First-principles data

r²SCAN ΔSCF on r²SCAN+rVV10 geometries run on bare Ta(110), surface Ta atom (bonded to 10 Ta, and to O of the adsorbate; 0.1 Å above the adsorbate-free surface's top heavy atom; one of 2 alike) beside intact adsorbed EtOH, coverage 0.81 per nm² (remark: at best metastable, as a reacted form is lower) finished: core-level Ta 4f7/2 binding energy (from the Fermi level, calibrated to one measured line) = 22.08 eV, core-level Ta 4f7/2 binding-energy shift (relative to the substrate's own line) = 0.52 eV, initial-state part of the Ta 4f7/2 shift (relative to the substrate's own line) = 0.65 eV, final-state (screening) part of the Ta 4f7/2 shift (relative to the substrate's own line) = -0.13 eV
r²SCAN run on Si at the Σ13 (510) symmetric tilt grain boundary about [001] in bcc W, segregation site: most compressed W, boundary area per solute atom = 0.77 nm² (remark: this method missed its lab check) finished: segregation energy from a substitutional site in bulk W (negative if bound) = -0.83 eV
r²SCAN run on amorphous In-Ga-Zn oxide (In:Ga:Zn = 3:2:1), O atom (bonded to 3 In at 2.00 to 2.14 Å), defect-free, quenched sample 6 (remark: such values missed their lab check; a learned potential made the glass) finished: quadrupole coupling C_Q of ¹⁷O = 3.53 MHz, field-gradient asymmetry η = 0.66
PBEsol run on zinc-blende AlAs in F-43m, Cr on Al's site, charge -1, 4 unpaired electrons (remark: from a small supercell, whose images affect the defect strongly) finished: distance from Cr to As (the 4 nearest As) = 2.45 Å